{"compound": "Li4Cl3Br", "space_group": "Cmmm", "method": "vdW-DF2", "formation energy [eV atom⁻¹]": -2.28}
{"compound": "Ag2Cl3P3Ta2", "space_group": "Amm2", "method": "SCAN", "remark": "doubtful: it includes the strain energy of another functional's geometry", "formation energy [eV atom⁻¹]": -0.39}
{"compound": "C2NbSi", "space_group": "P3m1", "method": "DFT-PBEsol", "formation energy [eV atom⁻¹]": 0.09}
{"compound": "intermetallic RuCo", "space_group": "Cmmm", "method": "DFT-PBE", "formation energy [eV atom⁻¹]": 0.38}
{"compound": "N2OZr2", "space_group": "I4/mmm", "method": "DFT-r2SCAN", "formation energy [eV atom⁻¹]": -2.41}
{"compound": "As2BaNi2O8", "space_group": "R-3", "method": "PBE+U", "formation energy [eV atom⁻¹]": -1.97}
{"compound": "WHfS2Te2", "space_group": "P3m1", "method": "rVV10", "formation energy [eV atom⁻¹]": -0.66}
{"compound": "NaBiS2 (sodium bismuth sulfide)", "space_group": "Fdd2", "method": "DFT-r2SCAN", "formation energy [eV atom⁻¹]": -0.88}
{"compound": "SmNi4As12 (samarium nickel arsenide)", "space_group": "Im-3", "method": "DFT-PBE", "formation energy [eV atom⁻¹]": -0.28}
{"compound": "NbW2MoTe8 (niobium tungsten molybdenum telluride)", "space_group": "Pmm2", "method": "rev-vdW-DF2", "formation energy [eV atom⁻¹]": -0.17}
{"compound": "CoTe (cobalt telluride)", "space_group": "P6_3/mmc", "method": "LAK", "formation energy [eV atom⁻¹]": 0.24, "experiment": "formation enthalpy = -37.6 kJ/mol (NiAs type, 298 K)"}
{"compound": "Nb2AlN3 (niobium aluminum nitride)", "space_group": "P-6m2", "method": "DFT-PBEsol", "formation energy [eV atom⁻¹]": -1.20}
{"compound": "intermetallic NiZn", "space_group": "R-3m", "method": "DFT-PBE", "formation energy [eV atom⁻¹]": -0.14}
{"compound": "SnSb", "space_group": "F-43m", "method": "vdW-DF-cx", "formation energy [eV atom⁻¹]": 0.26}
{"compound": "TaRu6N7 (tantalum ruthenium nitride)", "space_group": "R-3", "method": "optB88-vdW", "remark": "doubtful: it includes the strain energy of another functional's geometry", "formation energy [eV atom⁻¹]": 0.08}
{"compound": "LuNbO4 (lutetium niobium oxide)", "space_group": "P2_1", "method": "DFT-PBEsol", "formation energy [eV atom⁻¹]": -3.19}
{"compound": "CdPbSSe", "space_group": "P3m1", "method": "DFT-r2SCAN", "formation energy [eV atom⁻¹]": -0.59}
{"compound": "TaNbRu5Pt", "space_group": "Pmm2", "method": "AM05", "formation energy [eV atom⁻¹]": -0.30}
{"compound": "C3Ge3Hf4Sn2", "space_group": "P3m1", "method": "DFT (LDA)", "formation energy [eV atom⁻¹]": 0.31}
{"compound": "AuZnH2 (gold zinc hydride)", "space_group": "P4/mmm", "method": "DFT (LDA)", "remark": "doubtful: it includes the strain energy of another functional's geometry", "formation energy [eV atom⁻¹]": 0.50}
{"compound": "4H-SZn", "space_group": "P6_3mc", "system": "initial symmetry P63mc, configuration 1", "method": "DFT-r2SCAN", "formation energy [eV atom⁻¹]": -0.98, "experiment": "SZn (sphalerite, F-43m): formation enthalpy = -206 kJ/mol (298 K)"}
{"compound": "Bi2FeAlO6", "space_group": "Amm2", "method": "DFT-PBEsol", "remark": "not the ground state", "formation energy [eV atom⁻¹]": -1.69}
{"compound": "C2SiZr", "space_group": "P3m1", "method": "DFT-PBEsol", "formation energy [eV atom⁻¹]": -0.04}
{"compound": "LiCo2Tl", "space_group": "P63/mmc", "method": "DFT-PBEsol", "formation energy [eV atom⁻¹]": 0.33}